formula & case & method & remark & internuclear distance of the oxygen-silicon bond [Å] & length of the O-Sn bond to the adsorbed species [Å] \\
\hline
amorphous SiO2 with 4.1 OH per nm² & surface O atom (bonded to Si, and to Sn of the adsorbate; 0.1 Å above the adsorbate-free surface's top heavy atom; one of 2 alike) beside the adsorbed product of the step O-H* + O-SnCl3* → (O)2SnCl2* + HCl (earlier: SnCl4 binds at O-H and loses Cl as HCl), coverage 0.69 per nm² & r2SCAN+rVV10 & one small patch, and a learned potential made the glass; the surface is metastable, as it has a lower form; the product may have lower forms & 1.61 & 1.93 \\